Calculated properties

At the r2SCAN+D3(BJ)-ATM level, the (010) facet of orthorhombic ordered Cd0.2Zn0.8S0.6Te0.4 in Imm2 (film 8.1 angstroms in thickness) shows an E_vac − E_CBM of 3.68 eV.